Simulation summary

Compound & Symmetry & System & Theory & Remark & Result \\
\hline
(100) η2-AlCu surface & No. 12 & 15.9-Å-thick slab & WC & doubtful: it includes the strain energy of another functional's geometry & surface formation energy 1.9 J m-2 \\
1T-HfSe$_{2}$ & - & - & PET-MAD-S 1.6+D3(BJ) (machine-learned potential) & - & mean atomic volume 25 A^3/atom \\
CsK & Pm-3m & - & PET-OMAD-S (machine-learned potential) & - & mean atomic volume 88 A^3/atom \\
(100) NiPtSi$_{2}$ surface & No. 31 & 7.0-Å-thick slab & r2SCAN meta-GGA & - & N(E) within ~0.2 eV of E$_{F}$ 0.405 states/eV per atom \\
GeSe$_{2}$Sn & No. 31 & - & rev-vdW-DF2 & - & computed widest DOS gap near the Fermi level E$_{F}$ 0.454 eV; computed energy gap between occupied and unoccupied states 0.454 eV \\
B2 AlRh & - & - & r2SCAN meta-GGA & - & mean atomic volume 13 A^3/atom \\
(100) β-AlGaO$_{3}$ surface & No. 12 & 11.8-Å-thick slab & PBE+D3(BJ) & doubtful: it includes the strain energy of another functional's geometry & surface formation energy 1.0 J m-2 \\
MoS$_{2}$Se$_{2}$W & - & nanosheet, biaxial strain ε$_{∥}$ = +2.25% & GGA-PBEsol & - & ionisation energy 5.5 eV \\
HfN$_{3}$Ti$_{2}$ & No. 139 & Hf$_{Ti}$[0] center, 30-atom supercell & GGA-PBEsol & - & mean radial shift ⟨Δr⟩ of the defect's first neighbours (negative if inward) 0.029 Å; largest host-atom relaxation distance 0.038 Å \\
CHf$_{4}$N$_{3}$ & No. 221 & - & GGA-PBEsol & - & N(E) within ~0.4 eV of E$_{F}$ 0.276 states/eV per atom \\
TiSn3O8 & C222 & neutral O vacancy (site 2 of 3), 36-atom cell, from the pure elements & DFT-LDA & doubtful: it includes the strain energy of another functional's geometry & defect formation energy 4.2 eV \\
CsF$_{3}$Na & No. 221 & - & SCAN & - & mean atomic volume 17 A^3/atom \\